solid Ga(C17H32N3)(Me)2 (C17H32N3 has SMILES CCN(CC)C(=NC1CCCCC1)[N-]C1CCCCC1), molecular crystal, sp. gr. C2/c, Z(primitive) = 2, assumed isotypic with the Al analogue
functional: rev-vdW-DF2
mean Ga-N bond length: 2.022 Å
mean Ga-C bond length: 1.980 Å
shortest intermolecular H-H contact: 2.16 Å
shortest intermolecular C-C contact: 3.49 Å
shortest intermolecular C-H contact: 2.92 Å